| formula | case | theory | magnetic moment within the fragment of 1 Al and 1 Cl's atomic spheres (at 20.77 fs) [μB] | magnetic moment within the fragment of 1 Al and 1 Cl's atomic spheres (at 38 fs) [μB] | magnetic moment within the fragment of 1 Al and 1 Cl's atomic spheres (at 65.19 fs) [μB] | magnetic moment within the fragment of 1 Al and 1 Cl's atomic spheres (at 92.46 fs) [μB] | magnetic moment within the fragment of 1 Al and 1 Cl's atomic spheres (at 135.31 fs) [μB] | magnetic moment within the fragment of 1 Al and 1 Cl's atomic spheres (at 189.85 fs) [μB] |
|---|---|---|---|---|---|---|---|---|
| initially bare Al(110), then modified (added Cl: 1.1 per nm²) | recoil ejection of AlCl from the surface, kick along the outward normal to the group fragment of 1 Al and 1 Cl as a whole, which has 7 Al-Al bonds to the surface and whose Al lies 2.15 Å below the highest atom, 0.90 nm² cell at 0 K, one trajectory after a recoil of 2.704 eV | r2SCAN molecular dynamics | 0.00 | 0.00 | 0.00 | 0.00 | 0.00 | 0.00 |